First-principles data

| Formula | Space group | System | Method | Remark | Result |
|---|---|---|---|---|---|
| Ti<sub>2</sub>Mg<sub>2</sub>SrO<sub>7</sub> | Imm2, orthorhombic | - | PBEsol | - | E<sub>form</sub> -3.0 eV atom⁻¹ |
| rock-salt InAs | Fm-3m | - | r²SCAN+SOC | - | density of states N(E) averaged over approximately E<sub>F</sub> ± 0.2 eV 0.537 states/eV per atom; mean Fermi speed 7.714 10⁵ m/s |
| In<sub>4</sub>YLa<sub>3</sub>S<sub>12</sub> | Pm, monoclinic | - | HSE06 | - | calculated energy gap 2.4 eV |
| CoI<sub>3</sub> | R-3, rhombohedral | - | DD-r²SCANH | - | calculated minimum direct energy gap 1.862 eV |
| Co<sub>4</sub>RhV | F-43m, cubic | - | PBEsol | doubtful | net magnetic moment μ 0.9 μB/atom |
| GaCu<sub>2</sub>Mg | P4/mmm, tetragonal | - | SOGGA | - | density of states N(E) averaged over approximately E<sub>F</sub> ± 0.2 eV 0.266 states/eV per atom; mean Fermi speed 10.73 10⁵ m/s; Voigt–Reuss–Hill shear modulus 40.06 GPa; VRH-averaged elastic modulus E 106.3 GPa; c<sub>11</sub> 178.0 GPa; c<sub>12</sub> 38.17 GPa |
| ScBaF<sub>5</sub> | P4/mmm, tetragonal | - | HSE06 | - | calculated minimum direct energy gap 7.622 eV |
| Li2PbGeS4 | I-42m | +1.2% uniaxial strain along [001] | HLE16 | - | one-third of the trace of the high-frequency dielectric tensor 5.568; directionally averaged long-wavelength refractive index 2.360; double refraction (n<sub>e</sub> − n<sub>o</sub>) -0.009 |